the gas-phase reaction Al(CH3)3 + SiH(OSiH3)3 → Al(Si(OSiH3)3)(CH3)2 + CH4 (second reactant: a molecular model of a hydride; surface modeled: silica) was studied in ωB97M-V//ωB97X-D3(BJ) (remark: not checked against measurements), where its ΔH‡(298 K) relative to separated reactants on the singlet surface equals 147.3 kJ mol⁻¹.
the protolytic elimination of HCl from WOCl4 + HCOOH to form WO(HCOO)Cl3 in the gas phase was studied in PW6B95-D3(BJ)//ωB97X-D3(BJ) (remark: the same calculation in ωB97M-V missed its lab check on activation energies; the saddle lies below the separated products), where its ΔH‡(298 K) relative to separated reactants on the singlet surface equals -6.5 kJ mol⁻¹.
the gas-phase reaction AlCl2(NHEt) → AlCl2(NH2) + C2H4 was studied in PBE0-D3(BJ) (remark: not checked against measurements), where its ΔH^‡(298 K), single step equals 307.9 kJ mol⁻¹ and its Δ‡S (one step, 298 K, 1 bar) equals 5 J/(mol K).
Within ωB97M-V//ωB97X-D3(BJ), the gas-phase reaction HF + Si(NH2)(OSiH3)3 → NH3 + SiF(OSiH3)3 (second reactant: a molecular model of an amino group on oxide; surface modeled: silicon oxynitride) (remark: not checked against measurements) is found to have a ΔH‡(298 K) relative to separated reactants on the singlet surface of 4.6 kJ mol⁻¹.
the gas-phase silylation Al(CH3CH(CH3)O)(CH3)2 + Si2H6 → Al(CH3CH(CH3)O)(SiH3)(CH3) + SiH3CH3 was studied in r²SCAN-D4//ωB97X-D3(BJ) (remark: not checked against measurements), where its ΔH‡(298 K) relative to separated reactants on the singlet surface equals 123.0 kJ mol⁻¹.
Within ωB97M-V//ωB97X-D3(BJ), the gas-phase protolysis CoCp(CO)2 + HCl → CoCl(CO)2 + CpH (remark: this method missed its lab check on activation energies) is found to have a ΔH‡(298 K) relative to separated reactants on the singlet surface of 116.2 kJ mol⁻¹.
the gas-phase reaction Mo(NtBu)2(NMe2)2 → Mo(NtBu)2H(NMe2) + MeN=CH2 was studied in PBE0-D3(BJ) (remark: not checked against measurements), where its ΔH^‡(298 K), single step equals 190.8 kJ mol⁻¹ and its Δ‡S (one step, 298 K, 1 bar) equals -16 J/(mol K).
the gas-phase reaction between Si(CH3)4 and OH yielding Si(CH2)(CH3)3 and H2O by abstraction was studied in CCSD(T)//ωB97X-D3(BJ) (remark: the same calculation in ωB97M-V missed its lab check on activation energies), where its activation enthalpy at 298 K relative to the separated reactants on the doublet surface equals 5.7 kJ mol⁻¹.
the gas-phase reaction AlH3(NEtMe2) + NH3 → AlH2(NH2)(NEtMe2) + H2 was studied in ωB97M-V//PBE0-D3(BJ) (remark: not checked against measurements; the barrier from the reactants' complex may be much higher), where its ΔH‡ (298 K), one step, relative to separated reactants equals 73.9 kJ mol⁻¹, its ΔG^‡ at 298 K, 1 bar for one step, referenced to isolated reactants equals 119 kJ mol⁻¹, its ΔG^‡ at 500 K, 1 bar for one step, referenced to isolated reactants equals 150 kJ mol⁻¹ and its ΔG^‡ at 700 K, 1 bar for one step, referenced to isolated reactants equals 180 kJ mol⁻¹.
Within ωB97M-V//PBE0-D3(BJ), the gas-phase reaction Zr(OMe)4 + NH3 → Zr(NH2)(OMe)3 + MeOH (remark: not checked against measurements; the saddle lies below the separated products; the barrier from the reactants' complex may be much higher) is found to have a ΔH‡ (298 K), one step, relative to separated reactants of 40.4 kJ mol⁻¹, a ΔG^‡ at 298 K, 1 bar for one step, referenced to isolated reactants of 82 kJ mol⁻¹, a ΔG^‡ at 500 K, 1 bar for one step, referenced to isolated reactants of 109 kJ mol⁻¹ and a ΔG^‡ at 700 K, 1 bar for one step, referenced to isolated reactants of 136 kJ mol⁻¹.
Within PBE0-D3(BJ)//ωB97X-D3(BJ) (ωB97X-V for some structures), WCl5 + SiHCl3 → W(SiCl3)Cl4 + HCl (silylation, gas phase) (remark: not checked against measurements; strong spin-orbit coupling is left out) is found to have an activation enthalpy at 298 K relative to the separated reactants on the doublet surface of 110.4 kJ mol⁻¹.
TiF4 + Si2H6 → Ti(SiH3)F3 + SiH3F (silylation, gas phase) was studied in r²SCAN-D4//ωB97X-D3(BJ) (remark: not checked against measurements), where its ΔH‡(298 K) relative to separated reactants on the singlet surface equals 143.4 kJ mol⁻¹.
Within CCSD(T)//PBE0-D3(BJ), the gas-phase reaction MoCp2H2 + NH3 → MoCpH2(NH2) + CpH (remark: not checked against measurements; the saddle lies below the separated products; the barrier from the reactants' complex may be much higher) is found to have a ΔH‡ (298 K), one step, relative to separated reactants of 210.7 kJ mol⁻¹.
the gas-phase reaction SiMe3(NHMe) → SiHMe3 + HN=CH2 was studied in ωB97M-V//PBE0-D3(BJ) (remark: not checked against measurements), where its ΔH^‡(298 K), single step equals 336.8 kJ mol⁻¹, its one-step Gibbs energy of the transition state relative to the reactants at 298 K and 1 bar equals 344 kJ mol⁻¹, its one-step Gibbs energy of the transition state relative to the reactants at 500 K and 1 bar equals 348 kJ mol⁻¹ and its one-step Gibbs energy of the transition state relative to the reactants at 700 K and 1 bar equals 351 kJ mol⁻¹.
Within r²SCAN-D4//ωB97X-D3(BJ), the gas-phase oxidative addition MoCl4 + NH3 → MoH(NH2)Cl4 (remark: the same calculation in ωB97M-V missed its lab check on activation energies) is found to have an activation enthalpy at 298 K relative to the separated reactants on the triplet surface of 222.1 kJ mol⁻¹.
the gas-phase addition RuOF4 + CH3OH → Ru(CH3O)(OH)F4 was studied in PW6B95-D3(BJ)//ωB97X-D3(BJ) (remark: not checked against measurements; spin-contaminated), where its ΔH‡(298 K) relative to separated reactants on the singlet surface equals 115.9 kJ mol⁻¹.
Within PBE0-D3(BJ), the gas-phase reaction SiEt4 + NH3 → SiEt3(NH2) + C2H6 (remark: not checked against measurements; the barrier from the reactants' complex may be much higher) is found to have a ΔH‡ (298 K), one step, relative to separated reactants of 213.5 kJ mol⁻¹ and a ΔS_act at 298 K, 1 bar (one step, reactants at infinite separation) of -146 J/(mol K).
the gas-phase reaction Si(CH3)3(OCH(CH2N(CH3)2)(CH3)) → CH3CHCHN(CH3)CH3 + Si(CH3)3(OH) was studied in r²SCAN-D4//PBE0-D3(BJ) (remark: the same calculation in ωB97M-V missed its lab check on main-group barriers), where its ΔH‡_298 (single step) equals 237.5 kJ mol⁻¹.
the protolytic elimination of HCl from TiCl4 + N2H4 to form Ti(NH2NH)Cl3 in the gas phase was studied in PW6B95-D3(BJ)//ωB97X-D3(BJ) (remark: the same calculation in ωB97M-V missed its lab check on activation energies), where its ΔH‡(298 K) relative to separated reactants on the singlet surface equals 12.7 kJ mol⁻¹.
Within PW6B95-D3(BJ)//ωB97X-D3(BJ), the gas-phase addition reaction of MoOCl3 with NH3 giving Mo(NH2)(OH)Cl3 (remark: not checked against measurements) is found to have an activation enthalpy at 298 K relative to the separated reactants on the doublet surface of 97.5 kJ mol⁻¹.
Within ωB97M-V//PBE0-D3(BJ), the gas-phase reaction BiH2Ph → BiH + C6H6 (remark: not checked against measurements; the products need a change of spin) is found to have a ΔH^‡(298 K), single step of 125.1 kJ mol⁻¹, a one-step Gibbs energy of the transition state relative to the reactants at 298 K and 1 bar of 128 kJ mol⁻¹, a one-step Gibbs energy of the transition state relative to the reactants at 500 K and 1 bar of 129 kJ mol⁻¹ and a one-step Gibbs energy of the transition state relative to the reactants at 700 K and 1 bar of 130 kJ mol⁻¹.
the gas-phase reaction InH2(OMe) → InH3 + HCHO was studied in ωB97M(2)//PBE0-D3(BJ) (remark: not checked against measurements), where its ΔH^‡(298 K), single step equals 124.6 kJ mol⁻¹.
the gas-phase reaction SiH3CH3 → CH4 + SiH2 was studied in CCSD(T)//PBE0-D3(BJ) (remark: the same calculation in ωB97M-V missed its lab check on main-group barriers), where its ΔH‡_298 (single step) equals 299.4 kJ mol⁻¹.
Within PBE0-D3(BJ)//ωB97X-D3(BJ), the gas-phase reaction Si(OCH3)3(CH2CH2CH3) + C6H5OH → Si(OCH3)2(OC6H5)(CH2CH2CH3) + CH3OH (second reactant: a molecular model of a phenolic hydroxyl; surface modeled: an oxidised carbon mask, or a resist) (remark: not checked against measurements) is found to have a ΔH‡(298 K) relative to separated reactants on the singlet surface of 81.8 kJ mol⁻¹.
the gas-phase reaction AlH2(EtCp) → AlH2(CH3) + cyclo[C(CH2)CHCHCHCH] was studied in optB88-vdW//PBE0-D3(BJ) (remark: the same calculation in ωB97M-V missed its lab check on main-group barriers; a bond opens before this saddle, over an unknown barrier), where its ΔH‡_298 (single step) equals 164.8 kJ mol⁻¹.
the bimolecular gas-phase O-transfer step from MoOCl3 + CO to MoCl3 + CO2 was studied in ωB97M-V//ωB97X-D3(BJ) (remark: this method missed its lab check on activation energies), where its activation enthalpy at 298 K relative to the separated reactants on the doublet surface equals 145.5 kJ mol⁻¹.
the gas-phase reaction V(OiPr)4 → VH(OiPr)3 + Me2CO was studied in ωB97M-V//PBE0-D3(BJ) (remark: not checked against measurements; the saddle lies below the separated products), where its ΔH^‡(298 K), single step equals 174.5 kJ mol⁻¹, its one-step Gibbs energy of the transition state relative to the reactants at 298 K and 1 bar equals 173 kJ mol⁻¹, its one-step Gibbs energy of the transition state relative to the reactants at 500 K and 1 bar equals 171 kJ mol⁻¹ and its one-step Gibbs energy of the transition state relative to the reactants at 700 K and 1 bar equals 170 kJ mol⁻¹.
the gas-phase reaction Mo(O)Et4 → Mo(O)HEt3 + C2H4 was studied in CCSD(T)//ωB97M-V (remark: not checked against measurements), where its ΔH^‡(298 K), single step equals 89.4 kJ mol⁻¹.
Within CCSD(T)//PBE0-D3(BJ), the gas-phase reaction IrHF5 → IrF4 + HF (remark: not checked against measurements; a lower saddle may have been missed) is found to have a ΔH^‡(298 K), single step of 72.8 kJ mol⁻¹.
the gas-phase reaction SeH(NEt2) → SeH(NHEt) + C2H4 was studied in PBE0-D3(BJ) (remark: not checked against measurements), where its ΔH^‡(298 K), single step equals 264.2 kJ mol⁻¹ and its Δ‡S (one step, 298 K, 1 bar) equals 11 J/(mol K).
the gas-phase reaction Be(OiPr)2 → BeH(OiPr) + Me2CO was studied in ωB97M-V//PBE0-D3(BJ) (remark: not checked against measurements; the saddle lies below the separated products), where its ΔH^‡(298 K), single step equals 158.0 kJ mol⁻¹, its one-step Gibbs energy of the transition state relative to the reactants at 298 K and 1 bar equals 160 kJ mol⁻¹, its one-step Gibbs energy of the transition state relative to the reactants at 500 K and 1 bar equals 160 kJ mol⁻¹ and its one-step Gibbs energy of the transition state relative to the reactants at 700 K and 1 bar equals 160 kJ mol⁻¹.
the gas-phase reaction Al(iPr-amd)(CH3)2 → Al(CH3)3 + CH3CH(CH3)NCNCH(CH3)CH3 (iPr-amd: N,N'-diisopropylacetamidinate) was studied in r²SCAN-D4//PBE0-D3(BJ) (remark: the same calculation in ωB97M-V missed its lab check on main-group barriers; the saddle lies below the separated products; a bond opens before this saddle, over an unknown barrier), where its ΔH‡_298 (single step) equals 228.8 kJ mol⁻¹.